Computed values

At the MS-B86bl level, FeGaRhZr [F-43m] (pressure: 9 GPa) shows a V/N of 14.0 Å³/atom. According to DFT (LDA), Rh3Zn [Pm-3m] has a V/N of 13.2 Å³/atom. According to PET-OMAD-S (machine-learned potential), ZrTi2TaN4 [R3m] has a V/N of 10.2 Å³/atom. At the WC level, Al2CaCuGa [I4mm] shows a V/N of 18.4 Å³/atom. According to DFT-HSE06, MgMnPt4Au2N2 [I4/mmm] (remark: not the ground state) has a V/N of 14.1 Å³/atom. At the r2SCAN-L level, YHfNi [P4/nmm] shows a V/N of 21.5 Å³/atom. At the DFT-HSE06 level, Mg2Pb2S3Se [Pmm2] shows a V/N of 29.6 Å³/atom. According to MS2, AuNiSb [F-43m] has a V/N of 17.7 Å³/atom.